## Mg at the Σ5 (210)[001] symmetric tilt grain boundary in fcc Rh, one solute atom per 0.81 nm²
PBEsol results
remark: the same calculation in r2SCAN missed its lab check
impurity segregation energy from substitutional solution in bulk rhodium, energetically most favourable site (negative if bound): -0.53 eV